Calculated properties

LAK with a full core hole on r²SCAN geometries gives an O atom (neighbours Zn at 1.88 Å (which has 3 O), Zn at 1.93 Å (4 O), In at 2.01 Å (4 O); 3.39 Å from the defect) at an O vacancy (charge +2; the missing O was bonded to 2 In and 1 Zn; nearest metals Zn at 2.8 Å, In at 2.9 Å, Zn at 3.2 Å, In at 3.3 Å and Ga at 3.6 Å) in amorphous InGaZnO4 of low density (5.53 g/cm³) (1 eV broadening, energy scale calibrated to ZnO's measured peak) (remark: such values missed their lab check; a learned potential made the glass) a rising-edge energy at 0.25 Mb in the O K-edge absorption spectrum of 531.08 eV, an intensity-weighted mean energy of the O K-edge absorption (528–548 eV) of 538.53 eV, a photon energy of the 1st of 4 absorption maxima at the oxygen K edge of 533.9 eV, an energy of the 2nd of 4 peaks in the O K-edge XANES of 536.8 eV, a position of the 3rd of 4 oxygen K-edge X-ray absorption peaks of 540.8 eV and a X-ray absorption peak energy E$_p$ (O K edge, 4th of 4 peaks) of 547.5 eV.